crystal & space group & theory & result \\
\hline
Hf6Pd7Ga16 & Fm-3m & DFT-r2SCAN & Fermi-level DOS including spin-orbit effects 0.16 per eV per atom \\
C10H6Te2 & P-1 & r2SCAN+rVV10 & average partial charge on carbon by Bader partitioning -0.17 e; average partial charge on hydrogen by Bader partitioning 0.08 e; average partial charge on tellurium by Bader partitioning 0.63 e \\